[rev-vdW-DF2] pristine Ir(111), ordered monolayer of the thiol C11H22S (R-SH → RS* + ½ H2, R = undec-10-enyl), grafting density 5.24 molecules/nm², 1 per simulation cell (remark: not checked against measurements; a thicker slab probably binds a little more strongly): average reaction energy per adsorbate (uncoated surface and gas as reference, negative = favourable) = -2.37 eV, reaction energy per unit area relative to the uncoated surface and gas-phase molecules (negative = favorable) = -12.4 eV/nm²
[r²SCAN molecular dynamics] initially bare Si(100), with buckled dimers (p(2×2)), then modified (added HF: 6.8 per nm²), recoil ejection of H from the surface, kick along the outward normal to the H atom, which has 1 H-Si bond to the surface and lies 1.88 Å below the highest atom, 1.18 nm² cell at 0 K (remark: not checked against measurements): outward E_kin of H after escape (estimate for 3.729 eV recoil) = 0.14 eV, outward E_kin of H after escape (estimate for 5.211 eV recoil) = 1.63 eV